1. niobium boride (Nb3B4) (Immm), +3% shear strain between [010] and [001]: LDA density of states within about 0.2 eV of the Fermi level 0.305 states/eV per atom
2. LaZrAs (P4/nmm): PBEsol density of states within about 0.2 eV of the Fermi level 0.807 states/eV per atom, shear modulus (Hill average) 28.76 GPa, Young's modulus (Hill average) 77.43 GPa, elastic constant C11 115.9 GPa, elastic constant C12 83.49 GPa, elastic constant C13 55.68 GPa
3. Mg-Y-Sc-Ni compound MgYScNi2 (I-4m2), on the lattice of MgYScPt2: HSE06 density of states within about 0.2 eV of the Fermi level 0.630 states/eV per atom
4. Mo-Pd compound MoPd4 (R-3m), +1.5% biaxial strain in the (0001) plane, other dimensions held: LDA density of states within about 0.2 eV of the Fermi level 1.365 states/eV per atom
5. CdNa2SbH (P4/mmm): LDA density of states within about 0.2 eV of the Fermi level 0.180 states/eV per atom
6. IrRuCuAl (F-43m): N12 density of states within about 0.2 eV of the Fermi level 1.182 states/eV per atom, mean Fermi velocity 3.366 10⁵ m/s, shear modulus (Hill average) 95.17 GPa, Young's modulus (Hill average) 250.5 GPa, elastic constant C11 294.7 GPa, elastic constant C12 193.2 GPa
7. scandium nitride (Sc2N) (P-3m1): LDA density of states within about 0.2 eV of the Fermi level 0.997 states/eV per atom, mean Fermi velocity 2.363 10⁵ m/s
8. PdAg4Sn (C2/m): LDA density of states within about 0.2 eV of the Fermi level 0.319 states/eV per atom
9. Ca-Li-Zr-In compound CaLiZrIn (F-43m): r²SCAN density of states within about 0.2 eV of the Fermi level 0.720 states/eV per atom, mean Fermi velocity 2.412 10⁵ m/s
10. Y-Fe-Zn compound Y3Fe2Zn (P4/mmm): optB88-vdW+SOC density of states within about 0.2 eV of the Fermi level 1.460 states/eV per atom, largest spin moment on one atom 1.465 μB, largest orbital moment on one atom, in size 0.079 μB
11. Sn-Cu-In compound Sn2CuIn (P4/mmm): BLYP density of states within about 0.2 eV of the Fermi level 0.480 states/eV per atom, mean Fermi velocity 9.440 10⁵ m/s
12. Ta-Zn-Al compound Ta2ZnAl (Amm2), +2% biaxial strain in the (001) plane: PBEsol density of states within about 0.2 eV of the Fermi level 0.480 states/eV per atom, mean Fermi velocity 3.839 10⁵ m/s, energy relative to the unstrained cell 13.10 meV/atom, mean in-plane stress, positive in tension 6.414 GPa